{"formula": "SiHCl on Mo(110)", "xc": "r²SCAN+rVV10//rev-vdW-DF2", "remark": "the same calculation in rev-vdW-DF2 missed its lab check", "E_form (ref. SiH4(g), HCl(g), H2(g)) [eV]": -2.90}
{"formula": "the reaction CH2CH2OH* → CH2CHOH* + H* on Cu(111)", "xc": "harmonic transition-state theory on optB88-vdW//rev-vdW-DF2", "remark": "the same calculation in rev-vdW-DF2 missed its lab check on barriers", "log10 of the rate constant of the forward reaction in s⁻¹ at 200 °C": 4.3, "log10 of the rate constant of the forward reaction in s⁻¹ at 300 °C": 5.9, "log10 of the rate constant of the forward reaction in s⁻¹ at 400 °C": 7.0, "common logarithm of the rate constant of the back reaction in s⁻¹ per site, at 300 °C and unit coverages": 5.2}
{"formula": "step in which adsorbed MoCl4 and adsorbed SiCl3 react to give adsorbed MoCl3 and adsorbed SiCl4 on Si-terminated Mo3Si(110)", "xc": "optB88-vdW//rev-vdW-DF2", "remark": "this method puts whole depositions too far uphill", "reaction energy relative to isolated adsorbed species, without coadsorbate interactions [eV]": 0.74}
{"formula": "monoclinic O2Zr", "sg": "P21/c", "case": "point defect Re_{Zr}, μ_tot(q = +2) = 1 μB, μ_tot(q = +1) = 2 μB", "xc": "DD-r²SCAN", "remark": "the host also self-traps holes; such barriers missed their lab check, and real ones can be far lower", "Marcus barrier height for hole trapping at the defect with charge +1 [eV]": 0.36}
{"formula": "a-In-Ga-Zn-O (In:Ga:Zn = 2:2:1) containing an H_i defect", "case": "per-site values, averaged", "xc": "HSE06", "remark": "a learned potential made the glass; not checked against measurements; some of its traps are shallow in r2SCAN, and may ionise in a larger cell", "energy of a hydroxyl group with two neighbouring trapped electrons, referenced to the hydride (net charge -1) [eV]": -0.56}
{"formula": "amorphous In-Ga-Zn oxide (In:Ga:Zn = 1:3:2)", "case": "In atom (bonded to 5 O at 2.05 to 2.35 Å), defect-free, quenched sample 4", "xc": "HSE06 on r²SCAN geometries", "remark": "such values missed their lab check, which had only other elements; a learned potential made the glass", "quadrupole coupling constant C_Q of ¹¹⁵In [MHz]": 196}
{"formula": "InGaZnO4 (amorphous)", "case": "O atom (bonded to 1 In, 1 Ga and 2 Zn; 2.97 Å from the defect) at an O vacancy (charge 0; the missing O was bonded to 1 In and 2 Zn; nearest metals Zn at 1.9 Å, In at 1.9 Å, Zn at 2.3 Å, Ga at 2.8 Å and Ga at 3.0 Å)", "xc": "r²SCAN", "remark": "not checked against measurements; a learned potential made the glass; with the core hole its sign may differ", "initial-state oxygen 1s core-electron binding energy minus its mean value in the film without defects [eV]": 0.35, "initial-state O 1s core-level binding energy shift relative to the same atom in the defect-free structure [eV]": 0.13}
{"formula": "gas-phase dissociative electron attachment e⁻ + SiMe3I → SiMe2I⁻ + CH3", "xc": "PBE0-D3(BJ)//ωB97X-D3(BJ)", "remark": "not checked against measurements", "thermochemical onset at 0 K [eV]": 2.07}